Computed values

Compound & Symmetry & Functional & Longitudinal modulus, as AMSET was given it [GPa] \\
\hline
monoclinic Zn$_4$(P$_2$S$_6$)$_3$ & C2/m & strained cells' stresses (r2SCAN+rVV10) & 31 \\